Q: What does DFT (r2SCAN) give for Mn2IrCo2PdGa2 (P-4m2)?
A: The volume is 13.1 Å³ per atom.

Task: estimate the DFT (r2SCAN) result for orthorhombic HfV$_{4}$Mo (Cmmm).
Answer: volume 15.1 Å³ per atom